First-principles data

compound; symmetry; system; method; result
SnGeO4; P21/c; (010) surface, 9.9 Å film; GGA-PBE; "avg. NN distance rNN 1.896 Å; extent of the slab's atomic coordinates along the surface normal 9.253 Å; shortest interatomic distance d_min 1.781 Å"
BiSbSeTe2; R3m; isolated sheet, 2 monolayers; PBE+D3(BJ); "avg. NN distance rNN 3.008 Å; z_max − z_min of the atomic positions 17.05 Å; average spacing between neighboring layers 9.894 Å"
(100)-oriented Ru2CoCuAl2 surface; Cmmm; 6.2 Å thick layer; GGA-PBE; "avg. NN distance rNN 2.508 Å; extent of the slab's atomic coordinates along the surface normal 4.174 Å; shortest interatomic distance d_min 2.445 Å"
(0001)-oriented α-quartz GeO2 surface; P3_221; 7.7 Å thick layer; GGA-PBE; "avg. NN distance rNN 1.771 Å; extent of the slab's atomic coordinates along the surface normal 5.628 Å; shortest interatomic distance d_min 1.741 Å"